According to r²SCAN, Cu13Al3 (P4/mmm, #123) has a net magnetization of 0.00 Bohr magnetons per atom.
At the r2SCANh level, Tl3TaO4 (P63) shows a net magnetization of 0.00 Bohr magnetons per atom.
According to r2SCAN+rVV10, CuIn5Te8 (P-42m, #111) has a net magnetization of 0.00 Bohr magnetons per atom.
At the r²SCAN level, Ti6AlGe (P-6m2, #187) shows a net magnetization of 0.00 Bohr magnetons per atom.
At the r²SCAN level, strontium selenate (I4_1/a, #88) shows a net magnetization of 0.00 Bohr magnetons per atom.
According to r2SCAN+rVV10, BaCdGeTe4 (Ama2) has a net magnetization of 0.00 Bohr magnetons per atom.
At the r²SCAN level, Ag3TaS4 (P-43m, #215) shows a net magnetization of 0.00 Bohr magnetons per atom.
At the HSE06 level, monoclinic aluminum orthoniobate (C2/m, #12) shows a net magnetization of 0.00 Bohr magnetons per atom.
At the r²SCAN level, Ag2InF6 (P42/mnm) shows a net magnetization of 0.11 Bohr magnetons per atom.
According to HSE06, Cu2CdSnTe2S2 (Fmm2, #42) has a net magnetization of 0.00 Bohr magnetons per atom.
At the r²SCAN level, Zr4C2O (C2/m, #12) shows a net magnetization of 0.00 Bohr magnetons per atom.
According to HSE06, Tl2Te3O7 (P-1) has a net magnetization of 0.00 Bohr magnetons per atom.